Calculated properties

* BaSrHf2O6 (Fm-3m): GGA-PBE heat of formation -3.39 eV atom⁻¹
* cubic Ti6GaPb (Pm-3, no. 200): GGA-PBE heat of formation -0.17 eV atom⁻¹
* CdZn3O4 (Cm): DFT-LDA (remark: doubtful: it includes the strain energy of another functional's geometry) heat of formation -1.53 eV atom⁻¹
* monoclinic HfS2 (P2_1/c, no. 14): PET-MAD-S 1.6 (machine-learned potential) heat of formation -1.74 eV atom⁻¹